DFT results

* Mo(110) (clean surface), C atom (in CH3Al; bonded to 3 H and Al) of reacted AlMeCl2 (split into CH3Al (on Mo) and 2 × Cl (on Mo)), coverage 0.89 per nm²: r2SCAN ΔSCF on r2SCAN+rVV10 geometries (remark: not checked against measurements; other products may be lower) initial-state part of the C 1s shift (relative to C bonded to 3 H and Al in gaseous AlMeCl2, after adding the adsorbate-free surface's work function) -0.30 eV